NaGe3P3 (space group Pmc2_1)
functional: r²SCAN
square root of the per-axis mean-square displacement (MSD) of Na at 0 K: 0.078 angstrom
square root of the per-axis mean-square displacement (MSD) of Ge at 0 K: 0.043 angstrom
square root of the per-axis mean-square displacement (MSD) of P at 0 K: 0.050 angstrom

SnP2Se6 (space group R3)
functional: r2SCAN+rVV10
square root of the per-axis mean-square displacement (MSD) of Sn at 0 K: 0.041 angstrom
square root of the per-axis mean-square displacement (MSD) of P at 0 K: 0.047 angstrom
square root of the per-axis mean-square displacement (MSD) of Se at 0 K: 0.048 angstrom

CdGa4Sb4Se (space group R3m)
functional: r2SCAN+rVV10
square root of the per-axis mean-square displacement (MSD) of Cd at 0 K: 0.047 angstrom
square root of the per-axis mean-square displacement (MSD) of Ga at 0 K: 0.046 angstrom
square root of the per-axis mean-square displacement (MSD) of Sb at 0 K: 0.039 angstrom
square root of the per-axis mean-square displacement (MSD) of Se at 0 K: 0.045 angstrom

3R-niobium disulphide
functional: r2SCAN+rVV10
square root of the per-axis mean-square displacement (MSD) of Nb at 0 K: 0.035 angstrom
square root of the per-axis mean-square displacement (MSD) of S at 0 K: 0.047 angstrom

Sb2OSe2 (space group C2/m)
functional: r2SCAN+rVV10
square root of the per-axis mean-square displacement (MSD) of Sb at 0 K: 0.042 angstrom
square root of the per-axis mean-square displacement (MSD) of O at 0 K: 0.062 angstrom
square root of the per-axis mean-square displacement (MSD) of Se at 0 K: 0.045 angstrom

BiMnS2Cl (space group Pnma)
functional: r²SCAN
square root of the per-axis mean-square displacement (MSD) of Bi at 0 K: 0.037 angstrom
square root of the per-axis mean-square displacement (MSD) of Mn at 0 K: 0.053 angstrom
square root of the per-axis mean-square displacement (MSD) of S at 0 K: 0.052 angstrom
square root of the per-axis mean-square displacement (MSD) of Cl at 0 K: 0.061 angstrom

NbV2O6 (space group P1)
functional: r2SCAN+U
square root of the per-axis mean-square displacement (MSD) of Nb at 0 K: 0.032 angstrom
square root of the per-axis mean-square displacement (MSD) of V at 0 K: 0.037 angstrom
square root of the per-axis mean-square displacement (MSD) of O at 0 K: 0.055 angstrom

anhydrous sodium sulfate (space group Cmcm)
functional: r²SCAN
square root of the per-axis mean-square displacement (MSD) of Na at 0 K: 0.071 angstrom
square root of the per-axis mean-square displacement (MSD) of S at 0 K: 0.045 angstrom
square root of the per-axis mean-square displacement (MSD) of O at 0 K: 0.068 angstrom

BT2 (space group C2)
functional: r²SCAN
square root of the per-axis mean-square displacement (MSD) of Ba at 0 K: 0.036 angstrom
square root of the per-axis mean-square displacement (MSD) of Ti at 0 K: 0.039 angstrom
square root of the per-axis mean-square displacement (MSD) of O at 0 K: 0.057 angstrom

CdSiAsP (space group I2_12_12_1)
functional: r²SCAN
square root of the per-axis mean-square displacement (MSD) of Cd at 0 K: 0.044 angstrom
square root of the per-axis mean-square displacement (MSD) of Si at 0 K: 0.048 angstrom
square root of the per-axis mean-square displacement (MSD) of As at 0 K: 0.041 angstrom
square root of the per-axis mean-square displacement (MSD) of P at 0 K: 0.049 angstrom

KV(HPO3)2 (space group Cmc2_1)
functional: r2SCAN+U
square root of the per-axis mean-square displacement (MSD) of K at 0 K: 0.065 angstrom
square root of the per-axis mean-square displacement (MSD) of V at 0 K: 0.041 angstrom
square root of the per-axis mean-square displacement (MSD) of H at 0 K: 0.128 angstrom
square root of the per-axis mean-square displacement (MSD) of P at 0 K: 0.043 angstrom
square root of the per-axis mean-square displacement (MSD) of O at 0 K: 0.065 angstrom

cobalt(III) phosphate (space group C222_1)
functional: r2SCAN+U
square root of the per-axis mean-square displacement (MSD) of Co at 0 K: 0.049 angstrom
square root of the per-axis mean-square displacement (MSD) of P at 0 K: 0.048 angstrom
square root of the per-axis mean-square displacement (MSD) of O at 0 K: 0.069 angstrom